{"formula": "potassium thallium iodide KTlI2", "sg": "R3m", "case": "uniaxial [11-20] strain of +4.5%, laterally clamped", "xc": "PET-OMat-S (machine-learned potential)", "remark": "without LO-TO splitting", "highest zone-center phonon frequency [cm-1]": 92}
{"formula": "chromium germanide Cr3Ge", "sg": "Pm-3n", "case": "-3% (001) biaxial strain", "xc": "SG4", "remark": "without LO-TO splitting", "highest zone-center phonon frequency [cm-1]": 375}
{"formula": "titanium disulfide", "sg": "P4_2/mnm", "case": "under an applied pressure of 4 GPa", "xc": "hybrid DFT (HSE06)", "remark": "without LO-TO splitting", "highest zone-center phonon frequency [cm-1]": 436}
{"formula": "intermetallic BaIr2Ru", "sg": "R3m", "case": "fixed BaIr2Ni cell", "xc": "DFT (PBEsol)", "remark": "without LO-TO splitting", "highest zone-center phonon frequency [cm-1]": 212}
{"formula": "hexagonal potassium bismuthide", "sg": "P6_3/mmc", "xc": "DFT (PBEsol)", "remark": "without LO-TO splitting", "highest zone-center phonon frequency [cm-1]": 124}
{"formula": "IrSnTe", "sg": "P21/c", "case": "-1.5% biaxial strain in the (001) plane", "xc": "PET-OMat-S (machine-learned potential)", "remark": "without LO-TO splitting", "highest zone-center phonon frequency [cm-1]": 231}
{"formula": "GeMo2Si7W2", "sg": "I4mm", "case": "under an applied pressure of 4.5 GPa", "xc": "PET-MAD-S 1.6 (machine-learned potential)", "remark": "without LO-TO splitting", "highest zone-center phonon frequency [cm-1]": 443}
{"formula": "BeSe2Te3Zn4", "sg": "Cm", "case": "under an applied pressure of 3 GPa", "xc": "DFT (PBEsol)", "remark": "without LO-TO splitting", "highest zone-center phonon frequency [cm-1]": 512}
{"formula": "AgGaTe2O8", "sg": "C2/m", "case": "on the lattice of AgInTe2O8", "xc": "DFT (PBEsol)", "remark": "without LO-TO splitting", "highest zone-center phonon frequency [cm-1]": 781}
{"formula": "indium tin fluoride InSnF5", "sg": "Immm", "xc": "DFT (PBEsol)", "remark": "without LO-TO splitting", "highest zone-center phonon frequency [cm-1]": 556}
{"formula": "PtAg3", "sg": "C2/m", "xc": "N12", "remark": "without LO-TO splitting", "highest zone-center phonon frequency [cm-1]": 183}
{"formula": "calcium tin oxide Ca6SnO8", "sg": "Fm-3m", "case": "under an applied pressure of 4.5 GPa", "xc": "DFT (r2SCAN)", "remark": "without LO-TO splitting", "highest zone-center phonon frequency [cm-1]": 553}
{"formula": "nickel phosphorus triselenide", "sg": "C2/m", "case": "+3.6% (001) biaxial strain", "xc": "rVV10", "remark": "not the ground state; without LO-TO splitting", "highest zone-center phonon frequency [cm-1]": 437}
{"formula": "intermetallic Ti4RuPd", "sg": "P4/mmm", "case": "under biaxial strain of -3% in the (001) plane, other dimensions fixed", "xc": "hybrid DFT (HSE06)", "remark": "without LO-TO splitting", "highest zone-center phonon frequency [cm-1]": 370}
{"formula": "intermetallic TaZnGaAl", "sg": "I-4m2", "xc": "DFT (PBEsol)", "remark": "without LO-TO splitting", "highest zone-center phonon frequency [cm-1]": 367}
{"formula": "Cu2CaSiS3Se", "sg": "Cm", "xc": "DFT (PBEsol)", "remark": "without LO-TO splitting", "highest zone-center phonon frequency [cm-1]": 509}
{"formula": "Hg2Mg4SeTe5", "sg": "P3m1", "case": "uniaxial [11-20] strain of +1.6%, laterally clamped", "xc": "DFT (PBEsol)", "remark": "without LO-TO splitting", "highest zone-center phonon frequency [cm-1]": 288}
{"formula": "BaBeHSb", "sg": "P3m1", "xc": "DFT (PBEsol)", "remark": "without LO-TO splitting", "highest zone-center phonon frequency [cm-1]": 1473}
{"formula": "Br2CdClRb", "sg": "P2_1/m", "xc": "r2SCAN+D3(BJ)-ATM", "remark": "without LO-TO splitting", "highest zone-center phonon frequency [cm-1]": 259}
{"formula": "barium lanthanum niobium oxide Ba2LaNbO6", "sg": "C2/m", "case": "under uniaxial strain of +1% in the [100] direction", "xc": "PET-MAD-S 1.6 (machine-learned potential)", "remark": "without LO-TO splitting", "highest zone-center phonon frequency [cm-1]": 744}
{"formula": "germanium diselenide", "sg": "Fdd2", "xc": "DFT (r2SCAN)", "remark": "without LO-TO splitting", "highest zone-center phonon frequency [cm-1]": 321}
{"formula": "D022 Ni3V", "xc": "DFT (r2SCAN)", "remark": "without LO-TO splitting", "highest zone-center phonon frequency [cm-1]": 279}
{"formula": "BrC2NO", "sg": "P-1", "case": "under an applied pressure of 4.5 GPa", "xc": "rVV10", "remark": "without LO-TO splitting", "highest zone-center phonon frequency [cm-1]": 2217}
{"formula": "barium platinum oxide Ba3PtO4", "sg": "I4/mmm", "xc": "SOGGA11", "remark": "without LO-TO splitting", "highest zone-center phonon frequency [cm-1]": 606}
{"formula": "intermetallic CaZnGa2Al", "sg": "I-4m2", "case": "+1.5% (001) biaxial strain", "xc": "HISS", "remark": "without LO-TO splitting", "highest zone-center phonon frequency [cm-1]": 273}
{"formula": "intermetallic Cu3Ga", "sg": "Fm-3m", "xc": "hybrid DFT (HSE06)", "remark": "without LO-TO splitting", "highest zone-center phonon frequency [cm-1]": 205}
{"formula": "O8PbSi2Sn", "sg": "C2/m", "xc": "DFT (PBEsol)", "remark": "without LO-TO splitting", "highest zone-center phonon frequency [cm-1]": 795}
{"formula": "arsenopyrite-type iridium pernitride", "case": "under uniaxial strain of -1.5% in the [100] direction", "xc": "B3LYP+SOC", "remark": "without LO-TO splitting", "highest zone-center phonon frequency [cm-1]": 927}
{"formula": "HKRb2Te", "sg": "P4/mmm", "case": "under uniaxial strain of +1% in the [100] direction", "xc": "DFT (r2SCAN)", "remark": "without LO-TO splitting", "highest zone-center phonon frequency [cm-1]": 704}
{"formula": "intermetallic VCo", "sg": "Pm-3m", "case": "fixed VRu cell", "xc": "PET-OMat-S (machine-learned potential)", "remark": "without LO-TO splitting", "highest zone-center phonon frequency [cm-1]": 172}
{"formula": "CNNbV", "sg": "I4_1md", "xc": "SevenNet-l3i5 (machine-learned potential)", "remark": "without LO-TO splitting", "highest zone-center phonon frequency [cm-1]": 643}
{"formula": "lanthanum scandium indium nitride LaSc2In2N5", "sg": "C2/m", "xc": "PET-OMAD-S (machine-learned potential)", "remark": "without LO-TO splitting", "highest zone-center phonon frequency [cm-1]": 590}